With PBEsol, we obtain for Nb3Ru4Cu in I4/mmm (remark: without LO-TO splitting) a highest phonon wavenumber at q = 0 (without LO–TO splitting) of 267 cm^-1.
With optB88-vdW, we obtain for WMnFeAl in F-43m (+1% biaxial strain in the (001) plane) a volume per atom of 12.7 Å³/atom.
Calculations on ordered CoSi0.75Ge1.25 in P-43m, #215 with optB88-vdW yield a mean density of states in a window of roughly ±0.4 eV centred on E_F of 0.466 states/eV per atom.
Calculations on ZnCdMg2Te4 in I-4, #82 with LDA yield a volume per atom of 31.7 Å³/atom.